Computed values

elemental tantalum (Ta) (#229), P hopping between interstitial positions, P_P2 = 1 bar, hypothetical dilute solution with compound formation suppressed
functional: r2SCAN + harmonic transition-state theory
remark: not checked against measurements; beyond the dilute limit, so only a formal value
log10 of the permeability in atoms/(m s) (100 °C): 15.6
log10 of the permeability in atoms/(m s) (400 °C): 16.7
log10 of the permeability in atoms/(m s) (800 °C): 17.3

Mo3Al (#223), P hopping between interstitial positions, P_P2 = 1 bar, hypothetical dilute solution with compound formation suppressed
functional: RPBE + harmonic transition-state theory on rescaled r2SCAN geometries and vibrations
remark: not checked against measurements
log10 of the permeability in atoms/(m s) (100 °C): -31.3
log10 of the permeability in atoms/(m s) (400 °C): -9.5
log10 of the permeability in atoms/(m s) (800 °C): 0.7

zirconium(III) nitride (ZrN) (#225), O hopping between interstitial positions, H2O/H2 atmosphere at 1 bar per gas, treated as a dilute solid solution with no compound precipitation
functional: r2SCAN+rVV10 + harmonic transition-state theory on rescaled r2SCAN geometries and vibrations
remark: not checked against measurements
log10 of the permeability in atoms/(m s) (100 °C): -31.0
log10 of the permeability in atoms/(m s) (400 °C): -8.0
log10 of the permeability in atoms/(m s) (800 °C): 2.9

Ti2CN (#141), B hopping between interstitial positions, fastest diffusion direction, in the (001) plane, p(B2H6) = p(H2) = 1 bar, assuming a dilute solution and no compound formation
functional: PBEsol + harmonic transition-state theory on rescaled r2SCAN geometries and vibrations
remark: not checked against measurements
log10 of the permeability in atoms/(m s) (100 °C): -33.5
log10 of the permeability in atoms/(m s) (400 °C): -6.4
log10 of the permeability in atoms/(m s) (800 °C): 6.3

ZrSi2 (Cmcm), F migration by the interstitial mechanism, in the fastest direction, along [100], under 1 bar each of HF and H2, as if the solution stayed dilute and no compound formed
functional: r2SCAN+rVV10 + harmonic transition-state theory on rescaled r2SCAN geometries and vibrations
remark: not checked against measurements
log10 of the permeability in atoms/(m s) (100 °C): -14.8
log10 of the permeability in atoms/(m s) (400 °C): -0.2
log10 of the permeability in atoms/(m s) (800 °C): 6.6

molybdenum hemicarbide (Mo2C) (#60), N hopping between interstitial positions, N on the C site with that atom kicked out in the ground state, along the fastest diffusion direction, [001], NH3 and H2 at 1 bar each, assuming a dilute solution and no compound formation
functional: PBEsol + harmonic transition-state theory on rescaled r2SCAN geometries and vibrations
remark: not checked against measurements; the lowest interstitial has a host atom off its site, which may take a high barrier to reach; in the undisturbed crystal it would dissolve less, bind to vacancies more strongly and perhaps move faster; one saddle of the network is mostly a move of host atoms, with an assumed prefactor; reaching this path from the most stable site may cost more
log10 of the permeability in atoms/(m s) (100 °C): -16.2
log10 of the permeability in atoms/(m s) (400 °C): 1.6
log10 of the permeability in atoms/(m s) (800 °C): 10.0

tantalum(III) nitride (TaN) (#189), F hopping between interstitial positions, F replacing and ejecting N, fastest direction, almost isotropic, under 1 bar HF + 1 bar H2, assuming dilute solution and no compound
functional: RPBE + harmonic transition-state theory on rescaled r2SCAN geometries and vibrations
remark: not checked against measurements; a lower path may have been missed
log10 of the permeability in atoms/(m s) (100 °C): -68.1
log10 of the permeability in atoms/(m s) (400 °C): -29.8
log10 of the permeability in atoms/(m s) (800 °C): -11.9

niobium trialuminide (NbAl3) (#139), N hopping between interstitial positions, parallel to the (001) plane, where diffusion is fastest, p(N2) = 1 bar, dilute limit, compound formation neglected
functional: PBEsol + harmonic transition-state theory on rescaled r2SCAN geometries and vibrations
remark: not checked against measurements
log10 of the permeability in atoms/(m s) (100 °C): -6.3
log10 of the permeability in atoms/(m s) (400 °C): 4.6
log10 of the permeability in atoms/(m s) (800 °C): 9.8